According to HSE06 on r²SCAN geometries, an O atom (bonded to 1 Ga and 2 Zn; 2.73 Å from the defect) at interstitial H (charge -1; as H on metal; nearest metals Zn at 1.7 Å, Zn at 1.7 Å, Ga at 3.3 Å, Zn at 3.5 Å and In at 3.7 Å) in amorphous InGaZnO4 of low density (5.53 g/cm³) (remark: such values missed their lab check; a learned potential made the glass; usually not the lowest form at this charge) has a quadrupole coupling C_Q of ¹⁷O of 5.90 MHz.
According to HSE06 on r²SCAN geometries, an O atom (bonded to 1 In, 1 Ga and 1 Zn; 2.93 Å from the defect) at an O vacancy holding one H (charge +1; as H on metal; the missing O was bonded to 2 Ga and 2 Zn; nearest metals Ga at 1.9 Å, Zn at 2.1 Å, Zn at 2.5 Å, Ga at 3.0 Å and Zn at 3.1 Å) in amorphous In-Ga-Zn-O (In:Ga:Zn = 1:3:6) (remark: such values missed their lab check; a learned potential made the glass) has a quadrupole coupling C_Q of ¹⁷O of 4.78 MHz.
According to LAK on r²SCAN geometries, an O atom (bonded to 4 In at 2.20 to 2.39 Å) in amorphous In-Ga-Zn-O (In:Ga:Zn = 3:1:2) (defect-free, quenched sample 7) (remark: such values missed their lab check; a learned potential made the glass) has a quadrupole coupling C_Q of ¹⁷O of 3.09 MHz.
According to LAK on r²SCAN geometries, an O atom (bonded to 4 In; 2.69 Å from the defect) at interstitial H (charge -1; as H on metal; nearest metals In at 1.8 Å, In at 2.7 Å, In at 2.7 Å, In at 3.1 Å and In at 3.1 Å) in amorphous In-Ga-Zn oxide (In:Ga:Zn = 10:1:1) (remark: such values missed their lab check; a learned potential made the glass; usually not the lowest form at this charge) has a quadrupole coupling C_Q of ¹⁷O of 1.93 MHz.
According to r2SCAN meta-GGA, an O atom (bonded to 2 Ga and 1 Zn; 3.30 Å from the defect) at an O vacancy (charge 0; the missing O was bonded to 3 Ga; nearest metals Ga at 1.5 Å, Ga at 1.7 Å, Ga at 2.6 Å, Ga at 3.4 Å and Zn at 3.4 Å) in amorphous In-Ga-Zn-O (In:Ga:Zn = 1:2:1) (remark: such values missed their lab check; a learned potential made the glass) has a quadrupole coupling C_Q of ¹⁷O of 3.31 MHz and a field-gradient asymmetry η of 0.50.
According to HSE06 on r²SCAN geometries, an O atom (bonded to 1 In and 2 Ga; 3.63 Å from the defect) at interstitial H (charge -1; as H on metal; nearest metals In at 1.8 Å, Ga at 2.7 Å, In at 2.8 Å, Ga at 2.9 Å and Ga at 3.1 Å) in amorphous In-Ga mixed oxide with a molar In-to-Ga ratio of 1:1 (remark: such values missed their lab check; a learned potential made the glass; usually not the lowest form at this charge) has a quadrupole coupling C_Q of ¹⁷O of 5.44 MHz.
At the r²SCAN with semicore states level, an O atom (bonded to 1 In and 3 Zn at 1.98 to 2.16 Å) in amorphous In-Ga-Zn-O (In:Ga:Zn = 4:2:3) (defect-free, quenched sample 4) (remark: such values missed their lab check; a learned potential made the glass; the sign means little, as η is near 1) shows a quadrupole coupling C_Q of ¹⁷O of 2.27 MHz.
According to LAK on r²SCAN geometries, an O atom (bonded to 2 In, 1 Ga and 1 Zn at 1.85 to 2.34 Å) in amorphous In-Ga-Zn-O (In:Ga:Zn = 5:1:3) (defect-free, quenched sample 1) (remark: such values missed their lab check; a learned potential made the glass) has a quadrupole coupling C_Q of ¹⁷O of -2.55 MHz.